YCo4B (P6/mmm) was studied in r²SCAN, where its elongation of the equilibrium morphology equals 1.03, its flatness of the equilibrium crystal habit equals 1, its fraction of the Wulff shape covered by the predominant {hkl} family equals 45 %, its mean specific surface energy of the Wulff polyhedron equals 2.14 J/m², its energy of formation of a 5 nm nanocrystal equals -0.008 eV atom⁻¹ and its sphericity of the equilibrium crystal shape equals 0.97.
Within r2SCAN+rVV10, YCrB4 (Pbam) is found to have an elongation of the equilibrium morphology of 1.03, a flatness of the equilibrium crystal habit of 1.02, a fraction of the Wulff shape covered by the predominant {hkl} family of 30 %, a mean specific surface energy of the Wulff polyhedron of 2.974 J/m², an energy of formation of a 5 nm nanocrystal of -0.488 eV atom⁻¹ and a sphericity of the equilibrium crystal shape of 0.95.
Within r2SCAN+rVV10, YMnB (P4/nmm) is found to have an elongation of the equilibrium morphology of 1, a flatness of the equilibrium crystal habit of 1.89, a fraction of the Wulff shape covered by the predominant {hkl} family of 38 %, a mean specific surface energy of the Wulff polyhedron of 1.60 J/m², an energy of formation of a 5 nm nanocrystal of -0.100 eV atom⁻¹ and a sphericity of the equilibrium crystal shape of 0.88.
Na2Zn2C12O12·2H2O (P21/c) was studied in r²SCAN, where its elongation of the equilibrium morphology equals 1.59, its flatness of the equilibrium crystal habit equals 1.707, its fraction of the Wulff shape covered by the predominant {hkl} family equals 40 %, its mean specific surface energy of the Wulff polyhedron equals 0.31 J/m², its energy of formation of a 5 nm nanocrystal equals -1.005 eV atom⁻¹ and its sphericity of the equilibrium crystal shape equals 0.81.
Ni3S8 (R-3) was studied in r2SCAN+rVV10, where its elongation of the equilibrium morphology equals 1, its flatness of the equilibrium crystal habit equals 1, its fraction of the Wulff shape covered by the predominant {hkl} family equals 65 %, its mean specific surface energy of the Wulff polyhedron equals 0.662 J/m², its energy of formation of a 5 nm nanocrystal equals -0.243 eV atom⁻¹ and its sphericity of the equilibrium crystal shape equals 0.91.
Within r²SCAN, Ca4Ti4O11 (P1) (remark: with most of the surface rearranged) is found to have an elongation of the equilibrium morphology of 1.08, a flatness of the equilibrium crystal habit of 1.008, a fraction of the Wulff shape covered by the predominant {hkl} family of 13 %, a mean specific surface energy of the Wulff polyhedron of 1.13 J/m², an energy of formation of a 5 nm nanocrystal of -3.195 eV atom⁻¹ and a sphericity of the equilibrium crystal shape of 0.95.
Within r²SCAN, La2SiAs (Cmcm) is found to have an elongation of the equilibrium morphology of 1.08, a flatness of the equilibrium crystal habit of 1.006, a fraction of the Wulff shape covered by the predominant {hkl} family of 69 %, a mean specific surface energy of the Wulff polyhedron of 0.70 J/m² and an energy of formation of a 5 nm nanocrystal of -1.112 eV atom⁻¹.
Ti3AsN (Cmcm) was studied in r²SCAN, where its elongation of the equilibrium morphology equals 1.48, its flatness of the equilibrium crystal habit equals 1.01, its fraction of the Wulff shape covered by the predominant {hkl} family equals 65 %, its mean specific surface energy of the Wulff polyhedron equals 1.65 J/m², its energy of formation of a 5 nm nanocrystal equals -1.208 eV atom⁻¹ and its sphericity of the equilibrium crystal shape equals 0.86.
Within r2SCAN+rVV10, chalcopyrite CuInS2 (I-42d) is found to have an elongation of the equilibrium morphology of 1.19, a flatness of the equilibrium crystal habit of 1, a fraction of the Wulff shape covered by the predominant {hkl} family of 40 %, a mean specific surface energy of the Wulff polyhedron of 0.69 J/m², an energy of formation of a 5 nm nanocrystal of -0.517 eV atom⁻¹ and a sphericity of the equilibrium crystal shape of 0.93.
Within r2SCAN+U, NiWO4 (P2/c) is found to have an elongation of the equilibrium morphology of 1.13, a flatness of the equilibrium crystal habit of 1.248, a fraction of the Wulff shape covered by the predominant {hkl} family of 25 %, a mean specific surface energy of the Wulff polyhedron of 0.94 J/m², an energy of formation of a 5 nm nanocrystal of -1.858 eV atom⁻¹ and a sphericity of the equilibrium crystal shape of 0.92.
Gd2Ru3Al (P63/mmc) was studied in r²SCAN, where its elongation of the equilibrium morphology equals 1, its flatness of the equilibrium crystal habit equals 1.07, its fraction of the Wulff shape covered by the predominant {hkl} family equals 23 %, its mean specific surface energy of the Wulff polyhedron equals 1.72 J/m², its energy of formation of a 5 nm nanocrystal equals -0.194 eV atom⁻¹ and its sphericity of the equilibrium crystal shape equals 0.98.
Ti5Sn (Cmmm) was studied in r²SCAN, where its elongation of the equilibrium morphology equals 1.06, its mean specific surface energy of the Wulff polyhedron equals 1.70 J/m² and its energy of formation of a 5 nm nanocrystal equals 0.045 eV atom⁻¹.
Within r²SCAN, Mg5Ta3N8 (R-3m) is found to have an elongation of the equilibrium morphology of 1.01, a flatness of the equilibrium crystal habit of 1, a fraction of the Wulff shape covered by the predominant {hkl} family of 100 %, a mean specific surface energy of the Wulff polyhedron of 1.28 J/m², an energy of formation of a 5 nm nanocrystal of -1.174 eV atom⁻¹ and a sphericity of the equilibrium crystal shape of 0.81.
Lu2MgS4 thiospinel was studied in r2SCAN+rVV10 (remark: with most of the surface rearranged), where its elongation of the equilibrium morphology equals 1, its flatness of the equilibrium crystal habit equals 1, its mean specific surface energy of the Wulff polyhedron equals 0.847 J/m², its energy of formation of a 5 nm nanocrystal equals -1.995 eV atom⁻¹ and its sphericity of the equilibrium crystal shape equals 0.90.
Sc6NiTe2 (P-62m) was studied in r2SCAN+rVV10, where its elongation of the equilibrium morphology equals 1.29, its flatness of the equilibrium crystal habit equals 1, its fraction of the Wulff shape covered by the predominant {hkl} family equals 51 %, its mean specific surface energy of the Wulff polyhedron equals 1.15 J/m², its energy of formation of a 5 nm nanocrystal equals -0.562 eV atom⁻¹ and its sphericity of the equilibrium crystal shape equals 0.94.
Within r2SCAN+rVV10, La5BiAs4 (R-3m) is found to have an elongation of the equilibrium morphology of 1.01, a flatness of the equilibrium crystal habit of 1, a fraction of the Wulff shape covered by the predominant {hkl} family of 100 %, a mean specific surface energy of the Wulff polyhedron of 0.73 J/m², an energy of formation of a 5 nm nanocrystal of -1.506 eV atom⁻¹ and a sphericity of the equilibrium crystal shape of 0.81.
Within r2SCAN+U, CuNiO2 (C2/m) is found to have an elongation of the equilibrium morphology of 1.042, a flatness of the equilibrium crystal habit of 1.53, a fraction of the Wulff shape covered by the predominant {hkl} family of 44 %, a mean specific surface energy of the Wulff polyhedron of 1.06 J/m², an energy of formation of a 5 nm nanocrystal of -0.914 eV atom⁻¹ and a sphericity of the equilibrium crystal shape of 0.81.
La10Sn3Sb3 (P-62m) was studied in r2SCAN+rVV10, where its elongation of the equilibrium morphology equals 1, its flatness of the equilibrium crystal habit equals 1.16, its fraction of the Wulff shape covered by the predominant {hkl} family equals 33 %, its mean specific surface energy of the Wulff polyhedron equals 0.97 J/m², its energy of formation of a 5 nm nanocrystal equals -0.762 eV atom⁻¹ and its sphericity of the equilibrium crystal shape equals 0.96.
CaNi2P2 (I4/mmm) was studied in r2SCAN+rVV10, where its elongation of the equilibrium morphology equals 1, its flatness of the equilibrium crystal habit equals 1.27, its mean specific surface energy of the Wulff polyhedron equals 1.299 J/m², its energy of formation of a 5 nm nanocrystal equals -0.796 eV atom⁻¹ and its sphericity of the equilibrium crystal shape equals 0.93.
BiSc4Te3 (I4/mmm) was studied in r2SCAN+rVV10, where its elongation of the equilibrium morphology equals 1, its flatness of the equilibrium crystal habit equals 1.11, its fraction of the Wulff shape covered by the predominant {hkl} family equals 64 %, its mean specific surface energy of the Wulff polyhedron equals 0.56 J/m², its energy of formation of a 5 nm nanocrystal equals -1.056 eV atom⁻¹ and its sphericity of the equilibrium crystal shape equals 0.80.
Within r²SCAN, Zr6O (P-31m) is found to have an elongation of the equilibrium morphology of 1, a flatness of the equilibrium crystal habit of 1.02, a fraction of the Wulff shape covered by the predominant {hkl} family of 30.4 %, a mean specific surface energy of the Wulff polyhedron of 1.79 J/m², an energy of formation of a 5 nm nanocrystal of -0.572 eV atom⁻¹ and a sphericity of the equilibrium crystal shape of 0.96.
Within r²SCAN, Eu3Rh (Pnma) is found to have an elongation of the equilibrium morphology of 1.08, a flatness of the equilibrium crystal habit of 1.1, a mean specific surface energy of the Wulff polyhedron of 0.65 J/m², an energy of formation of a 5 nm nanocrystal of -0.172 eV atom⁻¹ and a sphericity of the equilibrium crystal shape of 0.96.
GaSn2Sb (I-42d) was studied in r2SCAN+rVV10, where its elongation of the equilibrium morphology equals 1, its flatness of the equilibrium crystal habit equals 1.02, its mean specific surface energy of the Wulff polyhedron equals 0.65 J/m², its energy of formation of a 5 nm nanocrystal equals 0.145 eV atom⁻¹, its sphericity of the equilibrium crystal shape equals 0.94 and its area fraction of {001} facets in the Wulff shape equals 3.8 %.
BaMn2O3 (Immm) was studied in r²SCAN, where its elongation of the equilibrium morphology equals 1.04, its flatness of the equilibrium crystal habit equals 1.14, its fraction of the Wulff shape covered by the predominant {hkl} family equals 43 %, its mean specific surface energy of the Wulff polyhedron equals 0.858 J/m², its energy of formation of a 5 nm nanocrystal equals -2.149 eV atom⁻¹ and its sphericity of the equilibrium crystal shape equals 0.95.